First-principles data

low quartz (silicon dioxide), C_Si–F_i pair, N↑ − N↓ equivalent to 0 μB at q = +1 and 1 μB at q = 0 by HSE (remark: the same atoms are lower as another defect; a lower electronic state was found; it has rearranged away from the named sites; such energies were too low in their lab check) -> vertical photoluminescence energy for electron capture at charge +1 0.47 eV, vertical absorption energy for exciting a valence band electron to the defect at charge +1 7.35 eV
corundum (aluminum oxide), point defect Mo_i, N↑ − N↓ equivalent to 2 μB at q = +2 and 1 μB at q = +1 by DD-r2SCAN (remark: such values missed their lab check) -> vertical photoluminescence energy for electron capture at charge +2 2.66 eV, E_opt (vertical), electron photoionization to the conduction band from charge +1 5.00 eV, Eem^vert (h⁺ capture, initial q = +1) 5.15 eV, vertical absorption energy for exciting a valence band electron to the defect at charge +2 7.49 eV
zinc-blende SiGe (space group F-43m, #216), point defect Ag_Si, ordered alloy, total magnetic moment 1 μB for q = 0 and 2 μB for q = -1 by r²SCAN (remark: the spin is unsure; such energies were too low in their lab check) -> vertical photoluminescence energy for electron capture at charge 0 0.37 eV, E_opt (vertical), electron photoionization to the conduction band from charge -1 0.47 eV, Eem^vert (h⁺ capture, initial q = -1) 0.30 eV, vertical absorption energy for exciting a valence band electron to the defect at charge 0 0.40 eV
diamond cubic Si (space group Fd-3m), Al on Si's site next to Te on Si's site, net spin 0 μB at charge +1 and 1 μB at charge 0 by DD-r2SCAN (remark: depends on the cell's size; such values missed their lab check) -> vertical photoluminescence energy for electron capture at charge +1 0.11 eV, E_opt (vertical), electron photoionization to the conduction band from charge 0 0.17 eV, Eem^vert (h⁺ capture, initial q = 0) 0.97 eV, vertical absorption energy for exciting a valence band electron to the defect at charge +1 1.04 eV
4H-silicon carbide (space group P63mc, #186), point defect Ru_i, spin state with total moment 1 μB for defect charge +1 and 0 μB for defect charge 0, metastable form of the defect at charge +1 by HSE (remark: one charge is never the lowest (negative U); such energies were too low in their lab check) -> vertical photoluminescence energy for electron capture at charge +1 1.16 eV, E_opt (vertical), electron photoionization to the conduction band from charge 0 2.06 eV, Eem^vert (h⁺ capture, initial q = 0) 1.08 eV, vertical absorption energy for exciting a valence band electron to the defect at charge +1 1.98 eV
wurtzite aluminum nitride, point defect N_i, N↑ − N↓ equivalent to 1 μB at q = 0 and 0 μB at q = -1 by HISS (remark: such values missed their lab check) -> vertical photoluminescence energy for electron capture at charge 0 2.07 eV, E_opt (vertical), electron photoionization to the conduction band from charge -1 4.85 eV, Eem^vert (h⁺ capture, initial q = -1) 1.77 eV, vertical absorption energy for exciting a valence band electron to the defect at charge 0 4.54 eV
monoclinic hafnia (space group P21/c, #14), S_O–V_O pair, O sites: CN = 3 to Hf, d_avg = 2.08 Å, and CN = 3 to Hf, d_avg = 2.08 Å, M = 0 μB (q = 0), 1 μB (q = -1), metastable at q = 0 by HSE (remark: one charge is never the lowest (negative U); the host also self-traps holes; such energies were too low in their lab check) -> Eem^vert (h⁺ capture, initial q = -1) 4.48 eV
rhombohedral LaAlO3, bismuth-on-aluminum substitution, M_tot = 1 μ_B at q = +1, M_tot = 0 μ_B at q = 0 by HSE (remark: one charge is never the lowest (negative U); such energies were too low in their lab check) -> vertical photoluminescence energy for electron capture at charge +1 1.45 eV, E_opt (vertical), electron photoionization to the conduction band from charge 0 3.86 eV, Eem^vert (h⁺ capture, initial q = 0) 1.61 eV, vertical absorption energy for exciting a valence band electron to the defect at charge +1 4.02 eV